First-principles data

r²SCAN+rVV10//rev-vdW-DF2 predicts that the reaction CH3CHCHC(CH3)O* → CH3CCHC(CH3)O* + H* on Al-terminated NiAl(100) (remark: the same calculation in rev-vdW-DF2 missed its lab check) has a barrier height from the adsorbed reactant to the transition state of 1.33 eV and an ETS − E(gas-phase reactant) of -2.32 eV.